{"formula": "Ru(0001), with a quarter layer of O in hcp hollows (2×2)", "case": "C atom (bonded to 2 H and 2 C) of intact adsorbed EtCOOH, coverage 0.99 per nm²", "xc": "r2SCAN ΔSCF on r2SCAN+rVV10 geometries", "remark": "not checked against measurements", "initial-state part of the C 1s shift (relative to C bonded to 2 H and 2 C in gaseous EtCOOH, after adding the adsorbate-free surface's work function) [eV]": 1.00}